* Lu2GeO5 in P21/c: r²SCAN principal EFG component Vzz at the Ge site 8.49 ×10²¹ V/m², EFG asymmetry (Ge) 0.70, absolute value of the nuclear quadrupole coupling constant of germanium 40.2 MHz, highest ν_NQR(Ge) 6.43 MHz
* tetragonal YC2 in I4/mmm: r²SCAN principal EFG component Vzz at the Y site -12.9 ×10²¹ V/m², EFG asymmetry (Y) 0.00, principal EFG component Vzz at the C site -5.91 ×10²¹ V/m², EFG asymmetry (C) 0.00